Calculated properties

Compound & Space group & Theory & Remark & Highest optical phonon frequency at Γ [cm-1] \\
\hline
TlNbB2O6 & Pna21 & r²SCAN & without LO-TO splitting & 1497 \\
PbBrCl & Pnma & r2SCAN+rVV10 & without LO-TO splitting & 199 \\
triclinic MnMgF5 & No. 2 & r2SCAN+U & without LO-TO splitting & 661 \\
WMo & Cmmm & r²SCAN & without LO-TO splitting & 252 \\
triclinic NaPrSe2O8 & No. 2 & r²SCAN & without LO-TO splitting & 927 \\
rhombohedral VAg3Se3S & No. 160 & r2SCAN+rVV10 & without LO-TO splitting & 396 \\
rhombohedral Sn2TeAt2 & No. 166 & r2SCAN+rVV10 & without LO-TO splitting & 132 \\
triclinic CrSeO3F & No. 2 & r2SCAN+U & without LO-TO splitting & 897 \\